First-principles data

r2SCAN run on Zr2Pt2GaSb (#122) finished: crystal density = 10.20 g/cc, signed distance to the hull of all other phases (positive above) = -91 meV atom⁻¹, E_coh per atom = 5.83 eV per atom
r2SCAN run on Gd4Ir3Pd (#229) finished: crystal density = 13.09 g/cc, signed distance to the hull of all other phases (positive above) = 11 meV atom⁻¹, E_coh per atom = 5.99 eV per atom, electronic density of states at the Fermi level N(E_F) = 0.36 per eV per atom
r²SCAN+rVV10 run on Ba3SiO (#62) finished: crystal density = 4.99 g/cc, signed distance to the hull of all other phases (positive above) = -32 meV atom⁻¹, E_coh per atom = 4.32 eV per atom
vdW-DF-cx run on Cs2Cl (#166) finished: crystal density = 2.69 g/cc, electronic density of states at the Fermi level N(E_F) = 0.40 per eV per atom
r²SCAN+rVV10 run on Cs2YbI2Br2 (#139) finished: crystal density = 4.33 g/cc, signed distance to the hull of all other phases (positive above) = 92 meV atom⁻¹, E_coh per atom = 3.28 eV per atom
r²SCAN+rVV10 run on VRh3 (#221) finished: crystal density = 11.21 g/cc, signed distance to the hull of all other phases (positive above) = 10 meV atom⁻¹, E_coh per atom = 6.02 eV per atom, electronic density of states at the Fermi level N(E_F) = 0.52 per eV per atom
r2SCAN run on Li2YSiN3 (C2/m) finished: crystal density = 3.39 g/cc, signed distance to the hull of all other phases (positive above) = 164 meV atom⁻¹, E_coh per atom = 4.95 eV per atom
r²SCAN+rVV10 run on Li3BiHS4 (#187) finished: crystal density = 3.79 g/cc, E_coh per atom = 3.33 eV per atom
PBE run on Cs4LiTiO4 (#82) finished: crystal density = 2.33 g/cc, signed distance to the hull of all other phases (positive above) = 49 meV atom⁻¹, E_coh per atom = 4.09 eV per atom, electronic density of states at the Fermi level N(E_F) = 0.16 per eV per atom
r²SCAN+rVV10 run on ZrPdAu (#123) finished: crystal density = 12.32 g/cc, E_coh per atom = 5.48 eV per atom, electronic density of states at the Fermi level N(E_F) = 0.432 per eV per atom
BEEF-vdW run on DyScGa6 (#225) finished: crystal density = 6.90 g/cc, electronic density of states at the Fermi level N(E_F) = 0.46 per eV per atom
r2SCAN run on CsBaRh4Ge4 (#123) finished: crystal density = 6.96 g/cc, signed distance to the hull of all other phases (positive above) = -3 meV atom⁻¹, E_coh per atom = 4.66 eV per atom, electronic density of states at the Fermi level N(E_F) = 0.22 per eV per atom
r²SCAN+rVV10 run on TlBi(AsO4)2 (C2) finished: crystal density = 7.09 g/cc, signed distance to the hull of all other phases (positive above) = 38 meV atom⁻¹, E_coh per atom = 4.13 eV per atom
PBE run on CrB-type yttrium monosilicide (#63) finished: crystal density = 4.48 g/cc, signed distance to the hull of all other phases (positive above) = -86 meV atom⁻¹, E_coh per atom = 5.23 eV per atom, electronic density of states at the Fermi level N(E_F) = 0.53 per eV per atom [observed: density 4.54 g/cm³ (BCr type)]
r²SCAN+rVV10 run on K2Ag2Mg3Br10 (#12) finished: crystal density = 4.30 g/cc, signed distance to the hull of all other phases (positive above) = 40 meV atom⁻¹, E_coh per atom = 3.12 eV per atom
r2SCAN run on Ba2Pd2In (#15) finished: crystal density = 7.08 g/cc, signed distance to the hull of all other phases (positive above) = -9 meV atom⁻¹, E_coh per atom = 3.59 eV per atom, electronic density of states at the Fermi level N(E_F) = 0.32 per eV per atom
r2SCAN run on Cu5Sn2S7 (#5) finished: crystal density = 4.74 g/cc, signed distance to the hull of all other phases (positive above) = 2 meV atom⁻¹, E_coh per atom = 3.77 eV per atom, electronic density of states at the Fermi level N(E_F) = 0.37 per eV per atom
PBE run on NbTcSb (F-43m) finished: crystal density = 8.51 g/cc, signed distance to the hull of all other phases (positive above) = 208 meV atom⁻¹, E_coh per atom = 5.57 eV per atom, electronic density of states at the Fermi level N(E_F) = 1.24 per eV per atom
r2SCAN run on PdTlPb (Fmmm) finished: crystal density = 12.40 g/cc, signed distance to the hull of all other phases (positive above) = 6 meV atom⁻¹, E_coh per atom = 3.19 eV per atom, electronic density of states at the Fermi level N(E_F) = 0.39 per eV per atom
r2SCAN run on PrPdSn (P-62m) finished: crystal density = 8.64 g/cc, signed distance to the hull of all other phases (positive above) = -39 meV atom⁻¹, electronic density of states at the Fermi level N(E_F) = 0.32 per eV per atom
r2SCAN run on Pd6As2P (#189) finished: crystal density = 9.99 g/cc, signed distance to the hull of all other phases (positive above) = 33 meV atom⁻¹, E_coh per atom = 4.14 eV per atom, electronic density of states at the Fermi level N(E_F) = 0.48 per eV per atom
r2SCAN run on ordered Ga1.5Al0.5O3 (#146) finished: crystal density = 5.88 g/cc, signed distance to the hull of all other phases (positive above) = 18 meV atom⁻¹, E_coh per atom = 5.26 eV per atom
r²SCAN+rVV10 run on SrPd2Ge2 (#139) finished: crystal density = 7.56 g/cc, signed distance to the hull of all other phases (positive above) = -33 meV atom⁻¹, E_coh per atom = 4.53 eV per atom, electronic density of states at the Fermi level N(E_F) = 0.54 per eV per atom
r2SCAN run on LaOsSi (P4/nmm) finished: crystal density = 9.08 g/cc, E_coh per atom = 6.28 eV per atom, electronic density of states at the Fermi level N(E_F) = 0.724 per eV per atom
r2SCAN run on Fe2P-type Pt2Ge (P-62m) finished: crystal density = 16.55 g/cc, signed distance to the hull of all other phases (positive above) = 68 meV atom⁻¹, E_coh per atom = 5.44 eV per atom, electronic density of states at the Fermi level N(E_F) = 0.19 per eV per atom
r2SCAN run on Ta2Au (#67) finished: crystal density = 17.35 g/cc, signed distance to the hull of all other phases (positive above) = 96 meV atom⁻¹, E_coh per atom = 6.49 eV per atom, electronic density of states at the Fermi level N(E_F) = 0.90 per eV per atom
r2SCAN run on Na4BaO3 (C2/m) finished: crystal density = 3.60 g/cc, signed distance to the hull of all other phases (positive above) = 50 meV atom⁻¹, E_coh per atom = 3.52 eV per atom
PBE run on Ta2RuPtSn2 (#115) finished: crystal density = 12.25 g/cc, signed distance to the hull of all other phases (positive above) = -25 meV atom⁻¹, E_coh per atom = 6.19 eV per atom
PBE run on KTh2Si6 (#164) finished: crystal density = 5.44 g/cc, E_coh per atom = 4.89 eV per atom, electronic density of states at the Fermi level N(E_F) = 0.54 per eV per atom
r2SCAN run on fluorite-type scandium(II) hydride (#225) finished: crystal density = 2.89 g/cc, E_coh per atom = 3.65 eV per atom, electronic density of states at the Fermi level N(E_F) = 0.224 per eV per atom [observed: density 2.851 g/cm³ (X-ray)]
PBEsol run on LaRhSi (#198) finished: crystal density = 7.05 g/cc, electronic density of states at the Fermi level N(E_F) = 0.33 per eV per atom
PBE run on ThReSi (#129) finished: crystal density = 11.78 g/cc, signed distance to the hull of all other phases (positive above) = 87 meV atom⁻¹, E_coh per atom = 6.70 eV per atom, electronic density of states at the Fermi level N(E_F) = 0.80 per eV per atom